First-principles data

wurtzite AlN in P63mc, Tc on Al's site, charge -1, spin 5/2, about C3v symmetry, nucleus: Al with 4 N at 1.89 Å, 5.05 Å from the atom with the most spin by DD-PBE0 on HSE06 geometries (remark: the isotropic part lacks core polarization) → isotropic ²⁷Al hyperfine coupling a 3.18 MHz, axial ²⁷Al hyperfine coupling b (A∥ = a + 2b) 0.34 MHz
α-Al2O3 in R-3c, Y on Al's site next to interstitial H, charge 0, spin 1/2, about C1 symmetry, nucleus: Al with 6 O at 1.87 to 1.97 Å and 1 H at 1.91 Å, 1.91 Å from the atom with the most spin by r2SCAN on HSE06 geometries (remark: this charge is never the stable one; the isotropic part lacks core polarization) → isotropic ²⁷Al hyperfine coupling a -29.2 MHz, axial ²⁷Al hyperfine coupling b (A∥ = a + 2b) 3.00 MHz